Calculated properties

CaYMgAg (P4mm, tetragonal) was studied in r2SCAN, where its mean net atomic charge of Ca from Bader analysis equals 1.27 e, its mean net atomic charge of Y from Bader analysis equals 1.31 e, its mean net atomic charge of Mg from Bader analysis equals -0.77 e and its mean net atomic charge of Ag from Bader analysis equals -1.81 e.
Within r2SCAN+rVV10, SrTe2 (Pnma) is found to have a mean net atomic charge of Sr from Bader analysis of 1.46 e and a mean net atomic charge of Te from Bader analysis of -0.73 e.
AlB2-type scandium diboride was studied in r2SCAN, where its mean net atomic charge of Sc from Bader analysis equals 1.60 e and its mean net atomic charge of B from Bader analysis equals -0.80 e.
CmI3 (R-3, rhombohedral) was studied in r2SCAN+rVV10, where its mean net Bader charge per curium atom equals 1.79 e and its mean net atomic charge of I from Bader analysis equals -0.60 e.
Within r2SCAN+U, NiPdUO6 (P42nm) is found to have a mean net atomic charge of Ni from Bader analysis of 1.41 e, a mean net atomic charge of Pd from Bader analysis of 1.55 e, a mean net atomic charge of U from Bader analysis of 3.04 e and a mean net atomic charge of O from Bader analysis of -1.00 e.
Within r2SCAN, LaMgAg2Al (I-4m2, tetragonal) is found to have a mean net atomic charge of La from Bader analysis of 1.54 e, a mean net atomic charge of Mg from Bader analysis of 1.45 e, a mean net atomic charge of Ag from Bader analysis of -1.72 e and a mean net atomic charge of Al from Bader analysis of 0.46 e.
Mg17IrAl11 (Cm, monoclinic) was studied in r2SCAN, where its mean net atomic charge of Mg from Bader analysis equals 1.41 e, its mean net atomic charge of Ir from Bader analysis equals -5.27 e and its mean net atomic charge of Al from Bader analysis equals -1.70 e.
Within r2SCAN, LaBTeO5 (Pbca, orthorhombic) is found to have a mean net atomic charge of La from Bader analysis of 2.28 e, a mean net atomic charge of B from Bader analysis of 2.41 e, a mean net atomic charge of Te from Bader analysis of 2.41 e and a mean net atomic charge of O from Bader analysis of -1.42 e.
Within r2SCAN+rVV10, CsZnIn2Br5 (I4/mcm, tetragonal) is found to have a mean net atomic charge of Cs from Bader analysis of 0.84 e, a mean net atomic charge of Zn from Bader analysis of 1.00 e, a mean net atomic charge of In from Bader analysis of 0.75 e and a mean net atomic charge of Br from Bader analysis of -0.67 e.
Ba2Pd4CuSb3 (P-4m2, tetragonal) was studied in r2SCAN, where its mean net atomic charge of Ba from Bader analysis equals 1.29 e, its mean net atomic charge of Pd from Bader analysis equals -0.60 e, its mean net atomic charge of Cu from Bader analysis equals 0.04 e and its mean net atomic charge of Sb from Bader analysis equals -0.08 e.
Within r2SCAN, Y5Rh4Au (P4/mmm, tetragonal) is found to have a mean net atomic charge of Y from Bader analysis of 1.63 e, a mean net atomic charge of Rh from Bader analysis of -1.67 e and a mean net atomic charge of Au from Bader analysis of -1.49 e.
Within r2SCAN+rVV10, Bi3SbTe6 (R-3m) is found to have a mean net atomic charge of Bi from Bader analysis of 0.77 e, a mean net atomic charge of Sb from Bader analysis of 0.61 e and a mean net atomic charge of Te from Bader analysis of -0.49 e.
Sm2Rh3Ge (R-3m, rhombohedral) was studied in r2SCAN, where its mean net atomic charge of Sm from Bader analysis equals 1.42 e, its mean net atomic charge of Rh from Bader analysis equals -0.89 e and its mean net atomic charge of Ge from Bader analysis equals -0.17 e.
Ca2IrZn2 (Immm) was studied in r2SCAN, where its mean net atomic charge of Ca from Bader analysis equals 1.35 e, its mean net atomic charge of Ir from Bader analysis equals -1.89 e and its mean net atomic charge of Zn from Bader analysis equals -0.41 e.
Within r2SCAN, YMgAg (Pnma, orthorhombic) is found to have a mean net atomic charge of Y from Bader analysis of 1.50 e, a mean net atomic charge of Mg from Bader analysis of 1.30 e and a mean net atomic charge of Ag from Bader analysis of -2.80 e.
Within r2SCAN, MgNiPd2 (P4/mmm, tetragonal) is found to have a mean net atomic charge of Mg from Bader analysis of 1.60 e, a mean net atomic charge of Ni from Bader analysis of 0.12 e and a mean net atomic charge of Pd from Bader analysis of -0.86 e.
Ca3Al2TiSi3O13F2 (P-1) was studied in r2SCAN, where its mean net atomic charge of Ca from Bader analysis equals 1.64 e, its mean net atomic charge of Al from Bader analysis equals 2.62 e, its mean net atomic charge of Ti from Bader analysis equals 2.40 e, its mean net atomic charge of Si from Bader analysis equals 3.31 e, its mean net atomic charge of O from Bader analysis equals -1.59 e and its mean net atomic charge of F from Bader analysis equals -0.91 e.
SrIrIn3 (Pnma, orthorhombic) was studied in r2SCAN, where its mean net atomic charge of Sr from Bader analysis equals 1.34 e, its mean net atomic charge of Ir from Bader analysis equals -1.46 e and its mean net atomic charge of In from Bader analysis equals 0.04 e.
Within r2SCAN, MnPd6In5 (Cmmm, orthorhombic) is found to have a mean net atomic charge of Mn from Bader analysis of 0.87 e, a mean net atomic charge of Pd from Bader analysis of -0.65 e and a mean net atomic charge of In from Bader analysis of 0.61 e.
Ti4NbMn5 (P4/mmm, tetragonal) was studied in r2SCAN, where its mean net atomic charge of Ti from Bader analysis equals 1.11 e, its mean net atomic charge of Nb from Bader analysis equals 0.65 e and its mean net atomic charge of Mn from Bader analysis equals -1.02 e.
CsZnMoF6 (Imma, orthorhombic) was studied in r2SCAN+U, where its mean net atomic charge of Cs from Bader analysis equals 0.95 e, its mean net atomic charge of Zn from Bader analysis equals 1.53 e, its mean net atomic charge of Mo from Bader analysis equals 2.17 e and its mean net atomic charge of F from Bader analysis equals -0.78 e.
C14H20O2 (P-1, triclinic) was studied in r2SCAN+rVV10, where its mean net atomic charge of C from Bader analysis equals 0.12 e, its mean net atomic charge of H from Bader analysis equals 0.04 e and its mean net atomic charge of O from Bader analysis equals -1.24 e.
V3SbO9 (Cc) was studied in r2SCAN, where its mean net atomic charge of V from Bader analysis equals 2.29 e, its mean net atomic charge of Sb from Bader analysis equals 2.16 e and its mean net atomic charge of O from Bader analysis equals -1.00 e.
BiTeBr (P63mc) was studied in r2SCAN+rVV10, where its mean net atomic charge of Bi from Bader analysis equals 0.99 e, its mean net atomic charge of Te from Bader analysis equals -0.40 e and its mean net atomic charge of Br from Bader analysis equals -0.59 e.